Simulation summary

| Compound | Symmetry | Theory | Result |
|---|---|---|---|
| Ba2Cu3As4 | Ibam | DFT-r2SCAN | plasma frequency 2.67 eV; vF,rms 4.57 ×10⁵ m/s; bulk resistivity × electron mean free path 33.3 ×10⁻¹⁶ Ω m²; minimum plasma energy ħω_p 2.22 eV; ωp,max 3.00 eV; figure of merit ρλ along the optimal transport axis 28.4 ×10⁻¹⁶ Ω m² |
| KNaAgP | #11 | r2SCAN + spin-orbit coupling | r2SCAN band gap with spin-orbit coupling 1.17 eV |